{"formula": "TaV2Cr4Mo", "sg": "Pmmm", "xc": "GGA-PBEsol", "volume [Å³/atom]": 12.9}
{"formula": "GaBAs2", "sg": "Aem2", "xc": "r²SCAN", "calculated band gap [eV]": 0.18}
{"formula": "HgMnH6", "sg": "C2/m", "xc": "r2SCAN+rVV10", "density [g/cm³]": 5.377, "mean distance to the nearest neighbour [Å]": 1.701, "lattice constant a [Å]": 4.550, "lattice constant b [Å]": 8.105, "lattice constant c [Å]": 4.543, "β of the conventional cell [°]": 105.3}
{"formula": "C3H20N4O10", "sg": "Fmm2", "case": "at 3 GPa", "xc": "r2SCAN+D3(BJ)", "remark": "without LO-TO splitting", "top optical phonon [cm-1]": 3526}
{"formula": "PtSi4", "sg": "Ccce", "case": "at 5 GPa", "xc": "r²SCAN", "density of states within about 0.2 eV of the Fermi level [states/eV per atom]": 0.089}
{"formula": "ScNbCN", "sg": "P-6m2", "xc": "r²SCAN", "density of states within about 0.2 eV of the Fermi level [states/eV per atom]": 0.337}
{"formula": "UFe2P2", "sg": "P4/nmm", "case": "+0.5% biaxial strain in the (001) plane", "xc": "GGA-PBEsol", "lowest optical phonon at the zone centre (negative if imaginary) [cm⁻¹]": 71.72}
{"formula": "VRuCu2", "sg": "P4/mmm", "xc": "TM", "calculated band gap [eV]": 0.00}